Computed values

At the DFT-HSE06 level, CuMn5Ge2 (No. 38) (-3% uniaxial deformation along [010], cell otherwise fixed) shows a density of states within about 0.2 eV of the Fermi level of 0.423 states/eV per atom, a spin polarisation near the Fermi level of -34.01 % and a largest spin moment on one atom of 3.910 μB.
At the r2SCAN+rVV10 level, Zn6NiMn (No. 139) (P = 12 GPa) shows a density of states within about 0.4 eV of the Fermi level of 0.311 states/eV per atom and a largest spin moment on one atom of 3.112 μB.
At the HSE06+D3(BJ) level, CBr2Se4 (No. 33) shows a theoretical smallest direct gap of 2.366 eV.
At the SevenNet-0+D3(BJ) (machine-learned potential) level, C2H9N4O4Bi (No. 9) shows a lowest optical phonon at the zone centre (negative if imaginary) of 23.50 cm⁻¹.
At the DFT-PBEsol level, Pt2SrSiGe (No. 107) shows a lowest optical phonon at the zone centre (negative if imaginary) of 49.53 cm⁻¹.
According to DFT-r2SCAN, Re5Sc (No. 12) has an elastic Debye temperature of 361.5 K.
According to DFT-PBEsol, CoSr2H5 (No. 107) (using the Sr2IrH5 cell parameters) has a bulk modulus of 33 GPa.
According to DFT-PBEsol, InAg7 (No. 69) has a bulk modulus of 113 GPa.